Within r²SCAN ΔSCF on r²SCAN+rVV10 geometries, a surface Ti atom (bonded to H and 5 N; 0.1 Å above the adsorbate-free surface's top heavy atom; one of 2 alike) beside the adsorbed product of the step B2H6 → H* + B2H5* (B2H6 dissociates at its B-H bond) on bare (100) face of TiN (at a coverage of 0.86/nm²) (remark: its lab check passed, but had no case like this; the product may have lower forms) is found to have a Ti 2p3/2 binding energy shift relative to the substrate peak of 0.28 eV, a Ti 2p3/2 XPS shift due to initial-state effects, measured from the substrate's own peak of 0.20 eV and a core-hole screening contribution to the Ti 2p3/2 BE shift relative to the substrate signal of 0.08 eV.

A Ti atom (in F3Ti; bonded to 3 F, and to 2 O of the surface) of the adsorbed product of the step O-H* + TiF4 → O-TiF3* + HF on hydroxylated (001) surface of anatase TiO2 with 4.7 terminal OH groups per nm² (at a coverage of 0.78/nm²) was studied in r²SCAN ΔSCF on r²SCAN+rVV10 geometries (remark: not checked against measurements; the real surface's full reconstruction is left out; the product may have lower forms; less sure, as electrons probably drifted into a level that the hole pulls down; less sure for a transition metal in a compound), where its Ti 2p3/2 binding energy shift relative to Ti bonded to 4 F in gas-phase TiF4 equals -3.25 eV and its final-state relaxation contribution to the Ti 2p3/2 chemical shift from titanium bonded to 4 fluorine atoms in the free TiF4 molecule equals -2.31 eV.